DFT results

TaVGe (I4/mmm); OFR2 (remark: doubtful: it includes the strain energy of another functional's geometry); formation energy: -0.38 eV per atom